First-principles data

HSE06-D3(BJ)//r²SCAN+rVV10 gives the reaction Sn(NH3)* + NH3(g) → Sn(NH3)2* at a top Sn atom (originally bonded to 6 F) on SnF4(001) (A = 1.65 nm² per surface cell) (remark: not checked against measurements) a reaction energy of the ligand's uptake of -1.11 eV. rev-vdW-DF2//r²SCAN+rVV10 gives the reaction Zr* + F* + CF3COOH(g) → Zr(CF3COO)* + HF(g) at a top Zr atom (originally bonded to 6 F; already out on the surface, 6.4 Å from its lattice site) on fluorinated monoclinic ZrO2(-111), with 18.0 F per nm² (in a rebuilt form of the surface, 1.33 nm² cell) (remark: not checked against measurements; a state may be metastable; the surface has many rebuilt forms, and lower ones may exist; the surface is metastable, as it has a lower form) a reaction energy of the ligand's uptake of -0.14 eV. HSE06-D3(BJ)//r²SCAN+rVV10 predicts that the reaction AlCl3* + NH3(g) → AlCl3(NH3)* at a top Al atom (originally bonded to 3 O) on bare a-Al2O3 (A = 1.11 nm² per surface cell) (remark: not checked against measurements; a state may be metastable; one patch of a glass that a learned potential made) has a reaction energy of the ligand's uptake of -0.91 eV.